Q: What does PBEsol give for Os_{Fe} in delta-Al3FeSi2 (space group Pbcn, no. 60) (substitution level 1/4)?
A: The energy of substitution is -0.07 eV.

Task: estimate the PBEsol result for Vac_{In}^0 in Al5In2Sb7 (space group I-4m2, no. 119) (28-atom simulation cell, with respect to the elemental phases) (remark: doubtful).
Answer: formation energy 2.49 eV

Q: What does BLYP give for the (11-20) ZnLaSi surface (space group P63/mmc, no. 194) (t_film = 6.3 Å)?
A: The N(E) within ~0.2 eV of E_F is 0.700 states/eV per atom.

Q: What does HISS give for Al3Cu7 (space group C2/m, no. 12)?
A: The N(E) within ~0.2 eV of E_F is 0.198 states/eV per atom.

Q: What does r²SCAN+SOC give for F_{i}^0 in GaB2As2Sb (space group Cm, no. 8) (30-atom simulation cell, with respect to the elemental phases) (remark: doubtful: it includes the strain energy of another functional's geometry)?
A: The formation energy is -2.16 eV.

Q: What does HSE12s give for the (11-20) Ag3Mg4Ge surface (space group R-3m, no. 166) (t_film = 11.6 Å)?
A: The calculated E_g is 0.00 eV.

Task: estimate the PBEsol result for Pd2HfSi2 (space group I4/mmm, no. 139).
Answer: formation enthalpy -0.77 eV/atom

Q: What does GW (G0W0@r²SCAN) give for BiAgSrSe3 (space group P21/m, no. 11)?
A: The calculated largest energy gap near the Fermi level is 1.528 eV and the calculated energy of the lowest unoccupied state relative to the highest occupied state is 1.528 eV.

Task: estimate the r2SCAN result for the (001) surface of AuCu (space group I41/amd) (12.0 Å film).
Answer: mean nearest-neighbour distance 2.673 angstrom, film thickness measured between the outermost atomic centers 10.20 angstrom and minimum atomic pair distance r_min 2.653 angstrom

Task: estimate the HSE06 result for the (110) GaCoTi2 surface (space group P4/mmm, no. 123) (t_film = 9.8 Å).
Answer: vacuum work function 4.22 eV

Q: What does r2SCAN give for S_{N} (site 5 of 6) in Zr3Al2Zn3N8 (space group Cm, no. 8) (substitution level 1/16)?
A: The lattice parameter a is 11.44 angstrom, the lattice parameter b is 6.892 angstrom, the lattice constant c is 5.365 angstrom, the average bond length at the dopant site (4 nearest neighbors) is 2.315 angstrom and the relative variation of the volume per atom is 2.849 %.

Task: estimate the r²SCAN+D3(BJ) result for a neutral Sn-on-Nb antisite in NbSn2S6 (space group R-3) (36-atom cell).
Answer: mean radial displacement of the defect's first coordination shell (positive outward) 0.087 angstrom and largest atomic shift in the host crystal 0.089 angstrom

Task: estimate the r2SCAN result for Vac_{Pt}^0 (site 4 of 5) in PdPt14Mn (space group P4/mmm, no. 123) (cell size N_atoms = 32) (remark: doubtful).
Answer: total spin magnetic moment of the cell 10.09 μB

Task: estimate the optB88-vdW result for TaAs2 (space group I4/mmm) (remark: doubtful: it includes the strain energy of another functional's geometry).
Answer: formation enthalpy -0.12 eV/atom

Q: What does PBEsol give for Au_{Pd} (site 3 of 3) in In6Pd5 (space group C2/m, no. 12) (substitution level 1/15)?
A: The N(E) within ~0.4 eV of E_F is 0.333 states/eV per atom.

Q: What does PBEsol give for Vac_{Al}^0 (site 5 of 7) in Al11Ti5 (space group P4mm, no. 99) (cell size N_atoms = 32)?
A: The N(E) within ~0.4 eV of E_F is 0.517 states/eV per atom.

Q: What does LDA give for the (11-20) surface of Zr2N2Te (space group P63/mmc) (5.5 Å film)?
A: The EA is 4.90 eV.

Q: What does PET-MAD-S 1.6 (machine-learned potential) give for GaZn2LaGe (space group Imm2, no. 44)?
A: The atomic volume is 19.4 Å3/atom.

Task: estimate the r2SCAN result for the (010) Fe5As surface (space group Cmmm, no. 65) (t_film = 17.8 Å) (remark: doubtful).
Answer: E_surf 2.69 J/m2

Task: estimate the WC result for Ga2V5Si (space group I4/mcm, no. 140).
Answer: N(E) within ~0.4 eV of E_F 0.632 states/eV per atom

Task: estimate the PBEsol result for the (010) Ca4PBr5 surface (space group C2/m, no. 12) (t_film = 6.2 Å).
Answer: IP 4.00 eV

Q: What does PET-OMat-S (machine-learned potential) give for Nb substituting for Ta in L12 TaIr3 (space group Pm-3m) (1 in 8)?
A: The energy of substitution is 0.39 eV.

Q: What does HSE06 give for Au_{Ru} in NiRuHfSc (space group F-43m, no. 216) (substitution level 1/8)?
A: The N(E) within ~0.4 eV of E_F is 0.537 states/eV per atom.

Task: estimate the r2SCAN result for Mn_{Cu} in stannite HgCu2GeS4 (space group I-42m, no. 121) (substitution level 1/8).
Answer: energy of substitution -0.28 eV

Q: What does GLLB-SC give for Zr3S5Te (space group P31m, no. 157)?
A: The calculated E_g is 1.60 eV.

Task: estimate the PBEsol result for Vac_{Te}^0 (2-fold site) in Pt3Te8 (space group R-3, no. 148) (cell size N_atoms = 33).
Answer: N(E) within ~0.4 eV of E_F 0.501 states/eV per atom

Task: estimate the PET-OMat-S (machine-learned potential) result for Hf2ZrSe (space group Cmcm, no. 63).
Answer: atomic volume 20.4 Å3/atom

Q: What does HSE06 give for Ir_{Si} in Co3Si (space group P63/mmc, no. 194) (substitution level 1/6)?
A: The energy of substitution is 2.89 eV.

Q: What does HSE12s give for the (001) surface of FeTeO3F (space group P21/c) (18.5 Å film) (remark: not the ground state)?
A: The EA is 3.74 eV.

Q: What does HISS give for an ultrathin sheet of TlMoOI4 (space group C2, no. 5) (number of layers: 3) (remark: not the ground state)?
A: The EA is 4.99 eV.

Q: What does SevenNet-l3i5 (machine-learned potential) give for BiGaNi2TiHf (space group Fdd2, no. 43)?
A: The atomic volume is 18.2 Å3/atom.

Task: estimate the PET-OMAD-S (machine-learned potential) result for Vac_{N}^0 (site 2 of 6) in AlInSc4N6 (space group Pmm2, no. 25) (48-atom simulation cell, with respect to the elemental phases).
Answer: formation energy 3.96 eV